DFT results

Compound & Symmetry & Functional & Remark & Density of states within about 0.2 eV of the Fermi energy [states/eV per atom] & Near-E$_F$ spin polarization [%] & Maximum site-projected spin moment [μB] \\
\hline
lithium ruthenium bismuth oxide (LiRuBi$_2$O$_6$) & R3 & DFT-LDA & not the ground state & 0.556 & -6.71 & 0.744 \\